First-principles data

CoNi3Ge2Si2 in Pm by PET-OMat-S (machine-learned potential) (remark: without LO-TO splitting) → highest optical phonon frequency at Γ 384 cm^-1